According to r2SCAN meta-GGA, intermetallic Mn4Co5Ga (space group R-3m) has a volume of 12 Å³ per atom.